{"compound": "TaAgCu₄", "space_group": "F4̄3m", "method": "r²SCAN", "density [g/cm³]": 11.41, "mean distance to the nearest neighbour [Å]": 2.546, "lattice constant a [Å]": 6.812, "mean distance from the Ag site to its 16 nearest neighbours [Å]": 2.855}
{"compound": "ordered Al₀.₂₅In₀.₇₅", "space_group": "P6₃/mmc", "method": "GGA-PBEsol", "density [g/cm³]": 6.539, "mean distance to the nearest neighbour [Å]": 3.171, "lattice constant a [Å]": 6.431, "lattice constant c [Å]": 5.267, "mean distance from Al to its 12 nearest neighbours [Å]": 3.210, "mean distance from In to its 12 nearest neighbours [Å]": 3.222}
{"compound": "Sr₃Sc₄O₉", "space_group": "R3̄m", "method": "HSE", "density [g/cm³]": 4.428, "mean distance to the nearest neighbour [Å]": 2.149, "lattice constant a [Å]": 5.675, "lattice constant c [Å]": 23.66, "mean distance from Sr to its 9 nearest neighbours [Å]": 2.831}
{"compound": "Co6In2CN", "space_group": "Fm-3m", "method": "r²SCAN", "density [g/cm³]": 8.996, "mean distance to the nearest neighbour [Å]": 2.072, "lattice constant a [Å]": 7.662, "mean distance from N to its 6 nearest neighbours [Å]": 1.913, "mean distance from C to its 6 nearest neighbours [Å]": 1.919}
{"compound": "ZnTa₂O₆", "space_group": "C2/m", "method": "r²SCAN", "density [g/cm³]": 7.904, "mean distance to the nearest neighbour [Å]": 1.871, "lattice constant a [Å]": 9.814, "lattice constant b [Å]": 3.780, "lattice constant c [Å]": 6.500, "β of the conventional cell [°]": 114.2}
{"compound": "Cu₂SiTe₃", "space_group": "Cm", "method": "r²SCAN", "density [g/cm³]": 5.720, "mean distance to the nearest neighbour [Å]": 2.537, "mean distance from Te to its 4 nearest neighbours [Å]": 2.568, "expt.": "Cu2SiTe3 (cubic or tetragonal): density 5.47 g/cm³ (300 K)"}
{"compound": "ordered Hf₀.₅Zr₀.₅C", "space_group": "P4/mmm", "method": "GGA-PBEsol", "density [g/cm³]": 9.779, "mean distance to the nearest neighbour [Å]": 2.319, "mean distance from Zr to its 6 nearest neighbours [Å]": 2.319, "mean distance from Hf to its 6 nearest neighbours [Å]": 2.319}
{"compound": "Ti₃Ge₄Si₂", "space_group": "C222", "method": "r²SCAN", "density [g/cm³]": 5.960, "mean distance to the nearest neighbour [Å]": 2.611, "lattice constant a [Å]": 4.845, "lattice constant b [Å]": 8.394, "lattice constant c [Å]": 6.719, "mean distance from the Ti site to its 10 nearest neighbours [Å]": 2.737}
{"compound": "ordered AgBTe₀.₅Se₁.₅", "space_group": "C2", "method": "HSE", "density [g/cm³]": 6.189, "mean distance to the nearest neighbour [Å]": 2.246, "lattice constant a [Å]": 10.78, "lattice constant b [Å]": 5.765, "lattice constant c [Å]": 6.012, "β of the conventional cell [°]": 120.2}
{"compound": "ordered CdSe₀.₅S₀.₅", "space_group": "P3m1", "system": "superlattice, 3/3 stacking", "method": "r²SCAN", "density [g/cm³]": 5.146, "mean distance to the nearest neighbour [Å]": 2.586, "lattice constant a [Å]": 4.251, "lattice constant c [Å]": 20.77, "mean distance from S to its 4 nearest neighbours [Å]": 2.566, "mean distance from Se to its 4 nearest neighbours [Å]": 2.638}
{"compound": "V₅MoN₆", "space_group": "P6̄2m", "method": "r²SCAN", "density [g/cm³]": 6.874, "mean distance to the nearest neighbour [Å]": 2.065, "lattice constant a [Å]": 4.773, "lattice constant c [Å]": 5.321, "mean distance from the V site to its 6 nearest neighbours [Å]": 2.069}
{"compound": "La₂MnFeO₆", "space_group": "R3̄", "method": "r²SCAN", "density [g/cm³]": 6.850, "mean distance to the nearest neighbour [Å]": 2.034, "lattice constant a [Å]": 5.570, "lattice constant c [Å]": 13.12, "mean distance from the Mn site to its 6 nearest neighbours [Å]": 1.916}
{"compound": "Mg₃NiO₄", "space_group": "Pm3̄m", "system": "uniaxial strain ε = -1.5% along [110]", "method": "HSE", "density [g/cm³]": 4.456, "mean distance to the nearest neighbour [Å]": 2.082, "shortest distance from Mg to its first shell of neighbours [Å]": 2.082, "longest distance from Mg to its first shell of neighbours [Å]": 2.103, "mean transverse strain [%]": 0.309}
{"compound": "NbMnTe4", "space_group": "P2/m", "method": "r2SCAN+rVV10", "density [g/cm³]": 6.577, "mean distance to the nearest neighbour [Å]": 2.756, "lattice constant a [Å]": 6.407, "lattice constant b [Å]": 3.799, "lattice constant c [Å]": 6.828, "β of the conventional cell [°]": 90.49}
{"compound": "Ca₂PtSe", "space_group": "P4/mmm", "method": "r²SCAN", "density [g/cm³]": 5.766, "mean distance to the nearest neighbour [Å]": 2.941, "lattice constant a [Å]": 4.160, "lattice constant c [Å]": 5.896, "mean distance from the Ca site to its 6 nearest neighbours [Å]": 2.943}
{"compound": "Rh₄Pt", "space_group": "I4/m", "method": "r²SCAN", "density [g/cm³]": 14.37, "mean distance to the nearest neighbour [Å]": 2.685, "lattice constant a [Å]": 6.053, "lattice constant c [Å]": 3.828, "mean distance from the Pt site to its 12 nearest neighbours [Å]": 2.712}